DFT results

compound, space group, method, crystal density [g/cm^3], average nearest-neighbor distance ⟨d_NN⟩ [Å], a-axis length [Å], unit-cell edge length b [Å], lattice parameter c [Å], Ti-site bond length averaged over the 6 nearest neighbours [Å]
Ti4S6TeSe, P1, r²SCAN+D3(BJ), 3.961, 2.452, 6.495, 6.783, 6.784, 2.495